Simulation summary

Q: What does PBE0-D3(BJ)//ωB97X-D3(BJ) give for the protonolysis reaction Ta(CH3O)3(OH)2(g) + H2O(g) → Ta(CH3O)2(OH)3(g) + CH3OH(g) (remark: the same calculation in ωB97M-V missed its lab check on transition metals' reaction enthalpies)?
A: The reaction enthalpy at 298 K is 8.7 kJ/mol.

Q: What does PBE0-D3(BJ)//ωB97X-D3(BJ) give for the vapor-phase abstraction reaction of Ta(CH3O)5 with chlorine atoms producing Ta(CH3O)4(HCHO) and HCl (remark: the same calculation in ωB97M-V missed its lab check on transition metals' reaction enthalpies)?
A: The reaction enthalpy at 298 K is -47.5 kJ/mol.

Q: What does PBE0-D3(BJ)//ωB97X-D3(BJ) give for the gas-phase abstraction Ru(chd)(CO)3 + Br → Ru(cyclo[CH2CHCHCHCHCH])(CO)3 + HBr (chd: 1,3-cyclohexadiene) (remark: the same calculation in ωB97M-V missed its lab check on transition metals' reaction enthalpies)?
A: The reaction enthalpy at 298 K is -4.8 kJ/mol.

Task: estimate the PW6B95-D3(BJ)//ωB97X-D3(BJ) result for the gas-phase ligand exchange NiH(tmeda)Cl + SiH4 → NiH2(tmeda) + SiH3Cl (tmeda: tetramethylethylenediamine) (remark: not checked against measurements; a ground state's spin is unsure).
Answer: reaction enthalpy at 298 K 63.2 kJ/mol